{"compound": "2H-SnS2", "space_group": "P-3m1", "system": "Ni substituting for Sn, 1 in 9", "method": "LDA", "remark": "doubtful: it includes the strain energy of another functional's geometry", "ΔE_sub [eV]": 1.04}
{"compound": "Ti4C2GeSn", "space_group": "P-6m2", "system": "Zn substituting for Sn, 1 in 4", "method": "LDA", "remark": "doubtful: it includes the strain energy of another functional's geometry", "ΔE_sub [eV]": 0.09}
{"compound": "monoclinic InAl5N3As3", "space_group": "Cm", "system": "Se_As (site 2 of 3), 1 in 9", "method": "r²SCAN+D3(BJ)-ATM+SOC", "remark": "doubtful: it includes the strain energy of another functional's geometry", "ΔE_sub [eV]": -0.38}
{"compound": "monoclinic InAl4P3Sb2", "space_group": "Cm", "system": "As_P (site 3 of 3), 1 in 9", "method": "SCAN", "remark": "doubtful: it includes the strain energy of another functional's geometry", "ΔE_sub [eV]": 0.20}